{"formula": "InTeS", "sg": "Cmcm, no. 63", "case": "(110) facet, t_film = 11.3 Å", "xc": "r²SCAN", "density of states within about 0.2 eV of the Fermi energy [states/eV per atom]": 0.209}
{"formula": "WIr2Al", "sg": "P4/mmm, no. 123", "xc": "r2SCAN+SOC", "density of states within about 0.2 eV of the Fermi energy [states/eV per atom]": 0.209, "average v_F [10⁵ m/s]": 8.740}
{"formula": "Co3Cu", "sg": "R-3m, no. 166", "case": "(11-20) facet, t_film = 6.1 Å", "xc": "HISS", "remark": "doubtful: the cells may be in different spin or electronic states, so their differences needn't come from the stated change", "density of states within about 0.2 eV of the Fermi energy [states/eV per atom]": 0.168, "electron spin polarization in an energy window around E_F [%]": 24.53, "maximum atom-resolved spin moment [μ_B]": 2.274}
{"formula": "SrPtZn", "case": "(10-10) film, about 12 Å thick (on the ordered crystal's own axes), with La for the outermost Sr", "xc": "HSE", "remark": "doubtful", "density of states within about 0.2 eV of the Fermi energy [states/eV per atom]": 0.377}
{"formula": "Ni3Au2In2", "sg": "R-3m, no. 166", "case": "(0001) facet, t_film = 6.7 Å", "xc": "WC", "remark": "doubtful", "density of states within about 0.2 eV of the Fermi energy [states/eV per atom]": 0.571}
{"formula": "Ni5Ge", "case": "thin film exposing the (100) face, about 11 Å thick, with palladium in place of the outermost nickel", "xc": "HISS", "density of states within about 0.2 eV of the Fermi energy [states/eV per atom]": 0.228, "electron spin polarization in an energy window around E_F [%]": 9.77, "maximum atom-resolved spin moment [μ_B]": 0.898}
{"formula": "Cs2BiF6", "sg": "Fm-3m, no. 225", "case": "(110) facet, t_film = 9.9 Å", "xc": "HSE", "density of states within about 0.2 eV of the Fermi energy [states/eV per atom]": 0.365}
{"formula": "BaCuSn", "sg": "C2/m, no. 12", "xc": "HSE", "density of states within about 0.2 eV of the Fermi energy [states/eV per atom]": 0.495}
{"formula": "TlMnVCl6", "sg": "P312, no. 149", "xc": "GGA-PBEsol", "density of states within about 0.2 eV of the Fermi energy [states/eV per atom]": 0.733, "electron spin polarization in an energy window around E_F [%]": 100, "modulus of rigidity (Hill average) [GPa]": 9.18, "aggregate Young's modulus Y (VRH) [GPa]": 24.20, "second-order elastic constant C11 [GPa]": 45.52, "second-order elastic constant C12 [GPa]": 20.54}
{"formula": "Sr3InAlSi2", "sg": "Imm2", "case": "(010) surface, 9.5 Å film", "xc": "HSE", "density of states within about 0.2 eV of the Fermi energy [states/eV per atom]": 0.377}
{"formula": "CaRuSn", "sg": "P4/nmm, no. 129", "case": "(100) facet, t_film = 13.5 Å", "xc": "BLYP", "density of states within about 0.2 eV of the Fermi energy [states/eV per atom]": 0.594}
{"formula": "Ca3Mg2In3", "sg": "Immm, no. 71", "case": "(010) facet, t_film = 9.8 Å", "xc": "LDA", "density of states within about 0.2 eV of the Fermi energy [states/eV per atom]": 0.539}
{"formula": "La2Y3", "sg": "R-3m", "case": "(0001) surface, 14.5 Å film", "xc": "r2SCAN+SOC", "density of states within about 0.2 eV of the Fermi energy [states/eV per atom]": 1.812}
{"formula": "Ag3Te", "sg": "P63/mmc", "xc": "HSE", "density of states within about 0.2 eV of the Fermi energy [states/eV per atom]": 0.118}
{"formula": "Mg5Zn", "sg": "P-6m2", "case": "(11-20) surface, 9.4 Å film", "xc": "r²SCAN", "remark": "doubtful", "density of states within about 0.2 eV of the Fermi energy [states/eV per atom]": 0.404}
{"formula": "Mg2LaAs2", "case": "thin film exposing the (10-11) face, thickness t ≈ 10 Å (ordered-cell indices)", "xc": "HISS", "density of states within about 0.2 eV of the Fermi energy [states/eV per atom]": 0.408}
{"formula": "HfZrVN3", "sg": "Imm2, no. 44", "case": "(010) facet, t_film = 6.7 Å", "xc": "GGA-PBEsol", "density of states within about 0.2 eV of the Fermi energy [states/eV per atom]": 0.507, "electron spin polarization in an energy window around E_F [%]": -4.69, "maximum atom-resolved spin moment [μ_B]": 0.165}
{"formula": "Sc5AsSe4", "sg": "Immm, no. 71", "case": "(100) facet, t_film = 7.6 Å", "xc": "r²SCAN", "density of states within about 0.2 eV of the Fermi energy [states/eV per atom]": 0.644}
{"formula": "NbW3Mo", "sg": "Fmm2, no. 42", "case": "(010) facet, t_film = 4.5 Å", "xc": "r2SCAN+SOC", "density of states within about 0.2 eV of the Fermi energy [states/eV per atom]": 0.948}
{"formula": "InAuNiSn", "sg": "C2/m, no. 12", "case": "(010) facet, t_film = 8.3 Å", "xc": "SOGGA", "density of states within about 0.2 eV of the Fermi energy [states/eV per atom]": 0.585}
{"formula": "Mg2Ga", "sg": "P6_3/mmc, no. 194", "case": "(0001) facet, t_film = 21.6 Å", "xc": "MS2", "density of states within about 0.2 eV of the Fermi energy [states/eV per atom]": 0.365}
{"formula": "Zr3S", "sg": "Cmcm, no. 63", "case": "(010) facet, t_film = 5.0 Å", "xc": "mBEEF", "density of states within about 0.2 eV of the Fermi energy [states/eV per atom]": 1.168}
{"formula": "Zr2SSeTe2", "sg": "Pm", "xc": "r2SCAN+D3(BJ)", "density of states within about 0.2 eV of the Fermi energy [states/eV per atom]": 0.108}
{"formula": "Mn2ZnC", "case": "thin film exposing the (11-20) face, about 8 Å thick, orientation given in the ordered crystal's axes, with copper in place of the outermost manganese", "xc": "HSE", "density of states within about 0.2 eV of the Fermi energy [states/eV per atom]": 0.262, "electron spin polarization in an energy window around E_F [%]": -2.49, "maximum atom-resolved spin moment [μ_B]": 2.784}
{"formula": "Ca4Zn3Sn", "sg": "R-3m, no. 166", "xc": "GGA-PBEsol", "density of states within about 0.2 eV of the Fermi energy [states/eV per atom]": 0.686, "modulus of rigidity (Hill average) [GPa]": 20.70, "aggregate Young's modulus Y (VRH) [GPa]": 52.65, "second-order elastic constant C11 [GPa]": 75.65, "second-order elastic constant C12 [GPa]": 26.49, "second-order elastic constant C13 [GPa]": 14.56}
{"formula": "NbMoPd4", "sg": "Pmmm", "xc": "r²SCAN", "density of states within about 0.2 eV of the Fermi energy [states/eV per atom]": 0.615}
{"formula": "TiRhGe", "case": "thin film exposing the (11-20) face, thickness t ≈ 9 Å (ordered-cell indices)", "xc": "HSE", "density of states within about 0.2 eV of the Fermi energy [states/eV per atom]": 0.523}
{"formula": "Pd6AgZn2", "sg": "Fmmm, no. 69", "xc": "GGA-PBEsol", "density of states within about 0.2 eV of the Fermi energy [states/eV per atom]": 0.565}
{"formula": "MgZrRh", "sg": "P4/nmm, no. 129", "case": "(100) facet, t_film = 13.0 Å", "xc": "HSE", "density of states within about 0.2 eV of the Fermi energy [states/eV per atom]": 0.420}
{"formula": "LaAlSi2", "sg": "P-3m1, no. 164", "case": "(11-20) facet, t_film = 10.4 Å", "xc": "HSE", "density of states within about 0.2 eV of the Fermi energy [states/eV per atom]": 0.266}
{"formula": "TiBi2", "sg": "Fddd, no. 70", "case": "(100) facet, t_film = 4.3 Å", "xc": "GGA-PBEsol", "remark": "doubtful", "density of states within about 0.2 eV of the Fermi energy [states/eV per atom]": 0.869}
{"formula": "Hf8Sn", "sg": "I4/mmm, no. 139", "case": "(100) facet, t_film = 14.2 Å", "xc": "HSE", "density of states within about 0.2 eV of the Fermi energy [states/eV per atom]": 0.695}